one Pt atom on free-standing monolayer h-BN with a single B vacancy, at 6% biaxial tension, where it lands, in a periodic sheet of 71 atoms; r2SCAN+rVV10; highest filled level relative to the vacuum (on the atom's side) -4.82 eV; lowest empty level relative to the vacuum (on the atom's side) -4.15 eV